Within HSE06, H at an interstitial site in low-density amorphous InGaZnO4, ρ = 5.53 g cm⁻³ (EF = E_CBM, μ = ½E(H2)) (remark: a learned potential made the glass; not checked against measurements; some of its traps are shallow in r2SCAN, and may ionise in a larger cell) is found to have a std. dev. of formation energy over sites, q = -1 of 0.37 eV.